Simulation summary

amorphous Pd40Cu30P20Ni10; r²SCAN (remark: a learned potential made the glass; this method failed its lab check); total thermal conductivity (100 K): 2.02 W/(m K); total thermal conductivity (150 K): 2.85 W/(m K); total thermal conductivity (200 K): 3.64 W/(m K); total thermal conductivity (250 K): 4.41 W/(m K); total thermal conductivity (400 K): 6.74 W/(m K); total thermal conductivity (500 K): 8.35 W/(m K)
amorphous Ge20Se48Te32; r2SCAN+rVV10 (remark: a learned potential made the glass); density: 4.72 g/cm³
a-(Al2O3)0.6(La2O3)0.4; r2SCAN+rVV10 (remark: a learned potential made the glass; this method failed its lab check; its conductivities tend to be low); Allen-Feldman thermal conductivity at 300 K: 0.834 W/(m K); thermal diffusivity at 300 K: 0.377 mm²/s
a-Si24C48N11H17 (at.%, 2.018 g/cc); r2SCAN+rVV10 (remark: a learned potential made the glass); pressure: -2.4 GPa
a-Si0.54Al0.24Y0.22O1.332N0.292; r2SCAN+rVV10 (remark: a learned potential made the glass); density: 3.28 g/cm³
a-Si0.59B0.23Al0.13Zr0.05O0.593N0.818; r²SCAN (remark: a learned potential made the glass); static dielectric constant: 7.277
a-Al40O60, interstitial Fe, mean over sites, Fermi level at the valence band's top, against bcc Fe; r²SCAN (remark: the same calculation in HSE06 failed its lab check; a learned potential made the glass); formation energy (charge +3): -2.82 eV; formation energy (charge +2): -2.31 eV; formation energy (charge +1): 0.29 eV; formation energy (charge 0): 4.12 eV
a-Sn33.33O66.67, Si substituting for Sn, mean over sites; HSE06 (remark: this method failed its lab check; a learned potential made the glass); transition level above valence band (+1/0): 0.85 eV; transition level below conduction band (+1/0): 1.45 eV
amorphous Ge50Te30Se20; r2SCAN+rVV10 (remark: a learned potential made the glass); density: 5.28 g/cm³
amorphous 42.4Ta2O5·27.1Nb2O5·30.5WO3; r²SCAN (remark: a learned potential made the glass); static dielectric constant: 20.127
amorphous Al63Hf25Si12 oxynitride with 40% N; r2SCAN with HSE06's shift (remark: a learned potential made the glass); calculated Tauc gap: 4.259 eV; refractive index at 633 nm: 1.990
a-La40O60, interstitial Pt, mean over sites; HSE06 (remark: this method failed its lab check; a learned potential made the glass); transition level above valence band (+1/0): 1.64 eV; transition level below conduction band (+1/0): 3.12 eV; transition level above valence band (0/-1): 4.05 eV; transition level below conduction band (0/-1): 0.72 eV; transition level above valence band (+4/+2): 0.97 eV; transition level below conduction band (+4/+2): 3.79 eV
amorphous Si86Mg14 oxide; r2SCAN+rVV10 (remark: a learned potential made the glass; this method failed its lab check; its conductivities tend to be low); Allen-Feldman thermal conductivity at 300 K: 0.933 W/(m K); thermal diffusivity at 300 K: 0.534 mm²/s
amorphous In60Mg29Ga11 oxide; r2SCAN+rVV10 (remark: a learned potential made the glass); density: 5.882 g/cm³; Young's modulus: 116.256 GPa; mean coordination of the cations: 5.241; mean bond length: 2.100 Å; formation energy: -2.076 eV/atom
amorphous Hf74Ti15Sc11 oxide; r2SCAN+rVV10 (remark: a learned potential made the glass); electronic dielectric constant: 4.54; static dielectric constant: 20.9
a-(ZrO2)0.53(SiO2)0.47; r2SCAN+rVV10 (remark: a learned potential made the glass); electronic dielectric constant: 3.29; static dielectric constant: 11.8